Computed values

compound	symmetry	theory	remark	highest-frequency Γ mode without LO–TO splitting [1/cm]
Ca2MgTeO6	#148	r²SCAN	without LO-TO splitting	766
K2ZrF6	#15	r²SCAN	without LO-TO splitting	538
BiHg2Cl5	#26	r²SCAN	without LO-TO splitting	287
RbCdScTe3	R-3m	r²SCAN	without LO-TO splitting	231
Na3Sb(AsF6)2F6	#148	r²SCAN	without LO-TO splitting	742
RbCaIrH6	#156	r²SCAN	without LO-TO splitting	2063
BaPdO2	#63	r2SCAN+rVV10	without LO-TO splitting	541
Be2AlF7	#148	r2SCAN+rVV10	without LO-TO splitting	895
TlAsSe2	#166	r2SCAN+rVV10	without LO-TO splitting	193
NaTlCl4	P4/nbm	r²SCAN	without LO-TO splitting	291
Cs2Ag2ZrTe4	#21	r²SCAN	without LO-TO splitting	228
Mg2Ru(CN)6	#162	r2SCAN+rVV10	without LO-TO splitting	2188